DFT results

* aluminium nitride, $\mathrm{Be_{Al}}$-$\mathrm{C_{N}}$, charge -1, spin 1/2, about C3v symmetry, nucleus: Al with 3 N at 1.89 to 1.93 Å and 1 C at 1.90 Å, 1.9 Å from the atom with the most spin, mean of 3 alike: r²SCAN on HSE06 geometries (remark: the isotropic part lacks core polarization) ²⁷Al Fermi contact coupling A$_{iso}$ -27.9 MHz, axial part b of the aluminum-27 hyperfine interaction (A∥ = A$_{iso}$ + 2b) 2.13 MHz
* θ-Al2O3 (space group C2/m), N on O's site next to a vacancy of Al, charge -1, spin 1/2, on the Al site with 4 O at a mean 1.77 Å and the O site with 3 Al at a mean 1.79 Å, about C1 symmetry, nucleus: Al with 5 O at 1.82 to 1.97 Å and 1 N at 2.02 Å, part of the defect, 2.02 Å from the atom with the most spin: hybrid DFT (HSE06) (remark: this charge is never the stable one; the isotropic part lacks core polarization) ²⁷Al Fermi contact coupling A$_{iso}$ -12.1 MHz, axial part b of the aluminum-27 hyperfine interaction (A∥ = A$_{iso}$ + 2b) 1.35 MHz